TM predicts that a sheet of Ti2Sn3S6Se4 in C2/m, #12 (2 layers) has a DOS near E_F (about ±0.2 eV) of 0.186 states/eV per atom.

DFT-r2SCAN predicts that a (10-10)-oriented MoPd2Au2 surface in P-3m1, #164 (9.7 Å film) has an average nearest-neighbor distance ⟨d_NN⟩ of 2.680 angstrom, a slab thickness d between the centres of the outermost atoms of 8.807 angstrom and a minimum atomic pair distance r_min of 2.457 angstrom.

DFT-PBEsol predicts that the Au_Co defect in Heusler MnCo2Si (1 in 16) has a DOS near E_F (about ±0.4 eV) of 0.456 states/eV per atom, a spin polarization ratio near the Fermi energy of 15.92 %, a net magnetic moment of the simulation cell (spin only) of 41.61 Bohr magnetons and a maximum spin magnetic moment on a single atom of 3.054 Bohr magnetons.

r2SCAN+SOC gives the V_Ga^0 defect (site 2 of 5) in Ba2InGa7 in P-4m2, #115 (30-atom cell, from the pure elements) (remark: doubtful: it includes the strain energy of another functional's geometry) a defect formation energy of 0.7 eV.

DFT-PBEsol predicts that Ag4SiGeS6 in P2_1, #4 has a volume of 21 Å3/atom.

DFT-HSE06 gives B6P5N in P-62m, #189 a calculated band gap of 0.8 eV.

DFT-r2SCAN gives S substituting for N in Zr4N in Pm-3m (1 in 8) (remark: doubtful) a ΔE_sub of 0.4 eV.

DFT-r2SCAN gives a (001)-oriented KFeCl4 surface in P2_1/c, #14 (9.7 Å film) an IP of 7.6 eV.